Computed values

1. InGa5AsSb5 (P3m1), neutral Sb-on-Ga antisite (site 5 of 5), 36-atom cell: r2SCAN computed gap between filled and empty levels 0.000 eV
2. CrF5 (Pbcm), V substituting for Cr, 1 in 4: HSE06 computed gap between filled and empty levels 2.979 eV, net spin moment of the cell 3 μB, largest spin moment on one atom 0.903 μB
3. LaTl2BiSe4 (P2/m), Bi_Tl⁰ center (site 1 of 2), 32-atom cell: PBEsol computed gap between filled and empty levels 0.000 eV
4. Ga7P3AsSb3 (P1), V_Ga⁰ center (site 2 of 7), 42-atom cell: HSE06 computed gap between filled and empty levels 0.000 eV, largest spin moment on one atom 0.079 μB
5. 2H-ScCuO2 (P63/mmc), Fe_Sc center, 1 in 8: PBEsol computed gap between filled and empty levels 0.545 eV
6. Ga6P4AsSb (P3m1), V_P⁰ center (site 4 of 4), 36-atom cell: HSE06 (remark: doubtful: the moment doesn't fit the electron count, so bands are partly filled on this k-mesh) computed gap between filled and empty levels 0.000 eV, net spin moment of the cell 1.992 μB, largest spin moment on one atom 0.154 μB
7. ThOI2 (R3m), Y substituting for Th, 1 in 7: HSE06+D3(BJ) computed gap between filled and empty levels 0.000 eV
8. SrSnO3 (P21/m), H_O center (site 2 of 3), 1 in 18: DD-r²SCANH computed gap between filled and empty levels 2.759 eV, net spin moment of the cell 1 μB, largest spin moment on one atom 0.213 μB
9. Co2As2O7 (P1), F_i⁰ center, 33-atom cell: HISS (remark: not the ground state) computed gap between filled and empty levels 1.675 eV, net spin moment of the cell 19 μB, largest spin moment on one atom 3.271 μB
10. HgIn2S4 (I41/amd), S_i⁰ center, 28-atom cell: r²SCAN-L computed gap between filled and empty levels 0.000 eV
11. LiNO3 (C2/c), F substituting for O, 1 in 18: LDA computed gap between filled and empty levels 0.855 eV
12. Al2TaNbO8 (Cm), neutral O vacancy (site 2 of 8), 36-atom cell: r²SCAN0 computed gap between filled and empty levels 3.264 eV
13. cubic antiperovskite Ca3SiO, Sn_Si center, 1 in 7: r2SCAN computed gap between filled and empty levels 0.171 eV
14. Ga4Al4As7Sb (Cm), V_As⁰ center (site 3 of 7), 32-atom cell: LDA computed gap between filled and empty levels 0.000 eV
15. PdSe6Cl2 (P21/c), Te_Cl center, 25% Te: r2SCAN computed gap between filled and empty levels 0.000 eV
16. MgPb2SnTe4 (P2/m), Al_Pb center (site 1 of 2), 1 in 8: r2SCAN computed gap between filled and empty levels 0.000 eV
17. Ga5AlN2As4 (P3m1), Ga_As⁰ center (site 3 of 4), 48-atom cell: HSE06 computed gap between filled and empty levels 0.000 eV
18. InAl3Te4 (P63mc), Bi substituting for Te (site 1 of 4), 1 in 24: HSE06+D3(BJ) computed gap between filled and empty levels 0.000 eV
19. ramsdellite-type TiO2, Rh_Ti center, 1 in 8: DD-RSH-CAM computed gap between filled and empty levels 3.203 eV, net spin moment of the cell 1 μB, largest spin moment on one atom 0.793 μB
20. HfSn3O8 (Immm), V_Sn⁰ center (site 2 of 2), 24-atom cell: HSE06 computed gap between filled and empty levels 1.426 eV, net spin moment of the cell 4 μB, largest spin moment on one atom 1.021 μB
21. In2Al2BAs5 (R3m), V_In⁰ center (site 2 of 2), 40-atom cell: r²SCAN+D3(BJ)-ATM computed gap between filled and empty levels 0.000 eV
22. Ge3Si13 (P1), V_Si⁰ center (site 2 of 7), 32-atom cell: HSE06 computed gap between filled and empty levels 0.000 eV
23. Cd2SSe (P-1), Cl_S center (site 1 of 2), 1 in 9: PBEsol+D3 computed gap between filled and empty levels 0.000 eV
24. GaAl3Sb4 (Pmm2), neutral Sb-on-Al antisite (site 2 of 2), 32-atom cell: HSE06 computed gap between filled and empty levels 0.401 eV